DFT results

diamond cubic Si (Fd-3m), Co on Si's site, charge -1, spin 1, about Cs symmetry, nucleus: Si with 4 Si at 2.35 to 2.36 Å, 5.93 Å from the atom with the most spin, mean of 4 alike / HSE06 (remark: the isotropic part lacks core polarization) / ²⁹Si HFC Axx (principal value of smallest magnitude): -5.53 MHz / intermediate-magnitude principal value of the ²⁹Si hyperfine tensor: -5.71 MHz / largest-magnitude principal value of the ²⁹Si hyperfine tensor: -7.73 MHz
4H-SiC (P63mc), Ti on Si's site, 4H polytype, charge -1, spin 1/2, on the quasi-cubic site of Si, about C1 symmetry, nucleus: Si with 4 C at 1.83 to 1.90 Å, 3.13 Å from the atom with the most spin / HSE06 (remark: not fully relaxed; sensitive to the k-mesh; rough, as it's sensitive to the k-mesh; the isotropic part lacks core polarization) / ²⁹Si HFC Axx (principal value of smallest magnitude): -30.6 MHz / intermediate-magnitude principal value of the ²⁹Si hyperfine tensor: -31.1 MHz / largest-magnitude principal value of the ²⁹Si hyperfine tensor: -34.9 MHz